Calculated properties

Within DFT (r2SCAN), CsCdInCl6 in #149 is found to have a single-crystal elastic constant C33 of 18.75 GPa, a single-crystal elastic constant C44 of 6.51 GPa, a Poisson's ratio ν_H in the Hill approximation of 0.338, a longitudinal wave velocity of the polycrystalline aggregate of 2.868 km s⁻¹, a polycrystalline transverse sound velocity of 1.418 km s⁻¹ and a θ_D from the mean sound velocity of 146.3 K.
Ti4ZrFe5 in #123 (under an applied pressure of 6 GPa) was studied in DFT (r2SCAN), where its single-crystal elastic constant C33 equals 427.9 GPa, its single-crystal elastic constant C44 equals 86.37 GPa, its Poisson's ratio ν_H in the Hill approximation equals 0.287, its longitudinal wave velocity of the polycrystalline aggregate equals 7.098 km s⁻¹, its polycrystalline transverse sound velocity equals 3.881 km s⁻¹ and its θ_D from the mean sound velocity equals 549.6 K.
Within DFT (r2SCAN), Ba5CuZn4 in P4/mmm is found to have a single-crystal elastic constant C33 of 38.00 GPa, a single-crystal elastic constant C44 of 14.84 GPa, a Poisson's ratio ν_H in the Hill approximation of 0.259, a longitudinal wave velocity of the polycrystalline aggregate of 2.844 km s⁻¹, a polycrystalline transverse sound velocity of 1.622 km s⁻¹ and a θ_D from the mean sound velocity of 167.1 K.
Within hybrid DFT (HSE06), rhombohedral perovskite potassium niobate is found to have a single-crystal elastic constant C33 of 221.5 GPa, a single-crystal elastic constant C44 of 28.66 GPa, a Poisson's ratio ν_H in the Hill approximation of 0.355, a longitudinal wave velocity of the polycrystalline aggregate of 5.973 km s⁻¹, a polycrystalline transverse sound velocity of 2.830 km s⁻¹ and a θ_D from the mean sound velocity of 403.5 K.